1. BaNb2O4 (space group Pbcm): r2SCAN formation energy -2.85 eV/atom
2. NiAs-type PtSn (space group P63/mmc): r2SCAN plasma frequency ω_p 7.4 eV, rms electron speed at E_F 1.12 ×10⁶ m/s, electronic density of states N(E_F) for both spin directions 0.34 per eV per atom, λ_ep 0.37, transport EPC parameter 0.36, phonon energy ħω where cumulative λ_tr(ω) reaches λ_tr/2 8.7 meV
3. VCaF4 (space group #15), at 300 K: r2SCAN+U 50% thermal conductivity accumulation frequency 71 1/cm, 90% thermal conductivity accumulation frequency 260 1/cm
4. InPd2 (space group #62), at 300 K: r2SCAN 100 × F_cubic/F_harmonic at classical thermal displacements 22, percent 4-phonon contribution to τ⁻¹ of heat-carrying phonons 10, wave-like tunneling share of κ_L in percent 15